According to DD-RSH-CAM, interstitial Cu in zinc-blende gallium antimonide in F$\bar{4}$3m has a Cu–Ga nearest-neighbour bond length for charge +1 of 2.58 angstrom.